{"compound": "Cd₄SO₃", "space_group": "Cm, no. 8", "method": "PBEsol", "remark": "doubtful", "Poisson's ratio (Hill average)": 0.401, "longitudinal speed of sound in a polycrystal [km/s]": 3.127, "transverse speed of sound in a polycrystal [km/s]": 1.271, "elastic Debye temperature [K]": 163.7}
{"compound": "TiMoSi", "space_group": "Ima2, no. 46", "method": "PBEsol", "longitudinal speed of sound in a polycrystal [km/s]": 7.321, "transverse speed of sound in a polycrystal [km/s]": 4.141, "elastic Debye temperature [K]": 561.6}
{"compound": "BaZnGe", "space_group": "Cmcm, no. 63", "method": "HSE06", "computed band gap [eV]": 0.00}
{"compound": "InAl2N3", "space_group": "I-4m2", "system": "+1% biaxial strain in the (001) plane", "method": "PBEsol", "lowest optical phonon at the zone centre (negative if imaginary) [cm⁻¹]": 158.7, "mean electronic relative permittivity": 5.694, "long-wavelength refractive index (mean over directions)": 2.386}
{"compound": "MgCdZnO₃", "space_group": "P3m1, no. 156", "system": "-1.5% (0001) biaxial strain", "method": "LDA (VWN)", "computed band gap [eV]": 0.52}
{"compound": "TaAgZn₂", "space_group": "P4mm, no. 99", "method": "HSE06", "lowest optical phonon at the zone centre (negative if imaginary) [cm⁻¹]": 94.15}
{"compound": "La₄Mg₃Ga", "space_group": "R3̄m, no. 166", "system": "-1.5% uniaxial strain parallel to [11̄00]", "method": "MACE-MPA-0 (machine-learned potential)", "remark": "without LO-TO splitting", "top optical phonon [cm-1]": 201}
{"compound": "V₂NiSi", "space_group": "P4/mmm, no. 123", "method": "RPA@r2SCAN", "energy of formation [eV/atom]": -0.38}